First-principles data

According to r2SCAN+rVV10, the reaction W-O + NH3 → W-NH2 + H-O of one molecule with one W-O bond in WO3 glass (at one 1.7 Å bond picked as typical, with the attacked W bonded to 5 O, and the leaving O to 1 W, in the product) (remark: a learned potential made the glass; its cells are open ones, with large voids; the attacked bond doesn't fully break) has a Bader charge on W at the site of attack of 3.10 e, a QTAIM charge of the leaving O atom of -1.12 e, a Bader charge of the molecule-derived N of -1.24 e and a partial charge (Bader) on the transferred H of 0.69 e.